{"compound": "Ti2Pd3", "space_group": "Cmcm", "system": "(100) surface, ending in Pd over Ti", "method": "DFT (r2SCAN)", "surface relaxation Δz of the outer Pd atoms (relative to the slab center, outward positive) [Å]": 0.05}
{"compound": "TmRuGe(101)", "space_group": "Pnma", "system": "TmGe termination above Tm", "method": "DFT (r2SCAN)", "surface relaxation Δz of the outer Ge atoms (relative to the slab center, outward positive) [Å]": -0.01, "surface relaxation Δz of the outer Tm atoms (relative to the slab center, outward positive) [Å]": -0.13}
{"compound": "ZnFeF4(010)", "space_group": "Cmmm", "system": "F termination above ZnFeF2", "method": "r2SCAN+U", "surface relaxation Δz of the outer F atoms (relative to the slab center, outward positive) [Å]": -0.04}
{"compound": "HfZr2NiIr2Ga3(010)", "space_group": "Amm2", "system": "Zr termination above Ir", "method": "DFT (r2SCAN)", "surface relaxation Δz of the outer Zr atoms (relative to the slab center, outward positive) [Å]": -0.21}
{"compound": "MnFe4B2P(001)", "space_group": "I4/mcm", "system": "a half-occupied layer of P termination above 2 Fe", "method": "DFT (r2SCAN)", "surface relaxation Δz of the outer P atoms (relative to the slab center, outward positive) [Å]": -0.09}
{"compound": "Ba2Zn2O2TeSe(11-20)", "space_group": "P3m1", "system": "Ba2Zn2O2TeSe termination above Ba2Zn2O2TeSe", "method": "DFT (r2SCAN)", "surface relaxation Δz of the outer O atoms (relative to the slab center, outward positive) [Å]": -0.44, "surface relaxation Δz of the outer Ba atoms (relative to the slab center, outward positive) [Å]": 0.04, "surface relaxation Δz of the outer Se atoms (relative to the slab center, outward positive) [Å]": -0.16, "surface relaxation Δz of the outer Te atoms (relative to the slab center, outward positive) [Å]": 0.34}
{"compound": "cadmium oxide(100)", "space_group": "Fm-3m", "system": "CdO termination above CdO", "method": "DFT (r2SCAN)", "surface relaxation Δz of the outer Cd atoms (relative to the slab center, outward positive) [Å]": -0.02, "surface relaxation Δz of the outer O atoms (relative to the slab center, outward positive) [Å]": 0.00}
{"compound": "PtCu2Zn(111)", "space_group": "P4/mmm", "system": "PtCu2Zn termination above PtCu2Zn", "method": "DFT (r2SCAN)", "surface relaxation Δz of the outer Pt atoms (relative to the slab center, outward positive) [Å]": -0.09, "surface relaxation Δz of the outer Cu atoms (relative to the slab center, outward positive) [Å]": -0.02, "surface relaxation Δz of the outer Zn atoms (relative to the slab center, outward positive) [Å]": 0.07}
{"compound": "La3Ta2N6", "space_group": "I4/mmm", "system": "(103) surface, ending in La over 2 N", "method": "DFT (r2SCAN)", "surface relaxation Δz of the outer La atoms (relative to the slab center, outward positive) [Å]": -0.17}
{"compound": "Gd3ZnAlS7", "space_group": "P63", "system": "(10-10) surface, ending in half a plane of Zn over S", "method": "DFT (r2SCAN)", "surface relaxation Δz of the outer Zn atoms (relative to the slab center, outward positive) [Å]": -0.62}
{"compound": "BaIr2Si2(100)", "space_group": "P2_1/c", "system": "Si termination above Ir", "method": "DFT (r2SCAN)", "surface relaxation Δz of the outer Si atoms (relative to the slab center, outward positive) [Å]": 0.05}
{"compound": "inverse perovskite Ba3PbO(111)", "space_group": "Pm-3m", "system": "a half-occupied layer of O termination above Ba3Pb", "method": "r2SCAN+rVV10", "surface relaxation Δz of the outer O atoms (relative to the slab center, outward positive) [Å]": -0.55}
{"compound": "monoclinic lanthanum vanadate(001)", "system": "O termination above 2 O", "method": "DFT (r2SCAN)", "surface relaxation Δz of the outer O atoms (relative to the slab center, outward positive) [Å]": -0.08}
{"compound": "δ′-strontium metasilicate(100)", "system": "O termination above O and Si", "method": "DFT (r2SCAN)", "surface relaxation Δz of the outer O atoms (relative to the slab center, outward positive) [Å]": -0.22}
{"compound": "BaGe(AsO4)2", "space_group": "C2/m", "system": "(11-2) surface, ending in O over O, O, O and BaGeAs2", "method": "DFT (r2SCAN)", "surface relaxation Δz of the outer O atoms (relative to the slab center, outward positive) [Å]": -0.14}
{"compound": "AgSbTeO6", "space_group": "P-31c", "system": "(11-24) surface, ending in O over AgSbTeO4", "method": "DFT (r2SCAN)", "surface relaxation Δz of the outer O atoms (relative to the slab center, outward positive) [Å]": 0.27}
{"compound": "ScIr3B4", "space_group": "P63/m", "system": "(0001) surface, ending in half a plane of B over ScIr3B3", "method": "DFT (r2SCAN)", "surface relaxation Δz of the outer B atoms (relative to the slab center, outward positive) [Å]": -0.47}
{"compound": "Ba2FeGe2O7", "space_group": "P-421m", "system": "(101) surface, ending in O over Ba, 2 O, Ge and FeO", "method": "r2SCAN+U", "surface relaxation Δz of the outer O atoms (relative to the slab center, outward positive) [Å]": -0.15}
{"compound": "NiPt", "space_group": "C2/m", "system": "(100) surface, ending in Pt over Ni", "method": "DFT (r2SCAN)", "surface relaxation Δz of the outer Pt atoms (relative to the slab center, outward positive) [Å]": -0.01}
{"compound": "Nb2Se", "space_group": "C2/m", "system": "(20-1) surface, ending in Se over Nb and Nb", "method": "DFT (r2SCAN)", "surface relaxation Δz of the outer Se atoms (relative to the slab center, outward positive) [Å]": 0.04}
{"compound": "Sc5Ge3(0001)", "space_group": "P6_3/mcm", "system": "a half-occupied layer of Sc termination above Sc3Ge3", "method": "DFT (r2SCAN)", "surface relaxation Δz of the outer Sc atoms (relative to the slab center, outward positive) [Å]": -0.14}
{"compound": "SrNi2As2(101)", "space_group": "I4/mmm", "system": "As termination above Ni", "method": "DFT (r2SCAN)", "surface relaxation Δz of the outer As atoms (relative to the slab center, outward positive) [Å]": 0.06}
{"compound": "NiAuIn2", "space_group": "P-3m1", "system": "(10-11) surface, ending in half a plane of Ni over In", "method": "DFT (r2SCAN)", "surface relaxation Δz of the outer Ni atoms (relative to the slab center, outward positive) [Å]": -0.29}
{"compound": "calcium nitride bromide(10-11)", "space_group": "R-3m", "system": "a half-occupied layer of Br termination above Ca", "method": "DFT (r2SCAN)", "surface relaxation Δz of the outer Br atoms (relative to the slab center, outward positive) [Å]": 0.66}
{"compound": "C10H10Cl4MnN2(110)", "space_group": "C2/c", "system": "HCl termination above Mn", "method": "r2SCAN+rVV10", "surface relaxation Δz of the outer H atoms (relative to the slab center, outward positive) [Å]": 0.09, "surface relaxation Δz of the outer Cl atoms (relative to the slab center, outward positive) [Å]": -0.03}
{"compound": "Ba2LaRuO6", "space_group": "R-3", "system": "(11-20) surface, ending in half a plane of O over O", "method": "DFT (r2SCAN)", "surface relaxation Δz of the outer O atoms (relative to the slab center, outward positive) [Å]": -0.49}
{"compound": "Er2Ni2In(001)", "space_group": "Cmmm", "system": "a half-occupied layer of Er termination above Ni2In", "method": "DFT (r2SCAN)", "surface relaxation Δz of the outer Er atoms (relative to the slab center, outward positive) [Å]": -0.19}
{"compound": "NiPdSi2(010)", "space_group": "Pmc2_1", "system": "Pd termination above Si", "method": "DFT (r2SCAN)", "surface relaxation Δz of the outer Pd atoms (relative to the slab center, outward positive) [Å]": -0.21}
{"compound": "RuP3(100)", "space_group": "P-1", "system": "P termination above 2 P", "method": "DFT (r2SCAN)", "surface relaxation Δz of the outer P atoms (relative to the slab center, outward positive) [Å]": 0.09}
{"compound": "CoSO4", "space_group": "Pnma", "system": "(011) surface, ending in O over half a plane of Co and O", "method": "r2SCAN+U", "surface relaxation Δz of the outer O atoms (relative to the slab center, outward positive) [Å]": 0.06}
{"compound": "ordered ScSe0.75S0.25(110)", "space_group": "Cmmm", "system": "a half-occupied layer of Se termination above 2 Sc", "method": "DFT (r2SCAN)", "surface relaxation Δz of the outer Se atoms (relative to the slab center, outward positive) [Å]": -0.03}
{"compound": "orthorhombic Mo9Se11(010)", "system": "Se termination above 2 Se", "method": "DFT (r2SCAN)", "surface relaxation Δz of the outer Se atoms (relative to the slab center, outward positive) [Å]": 0.05}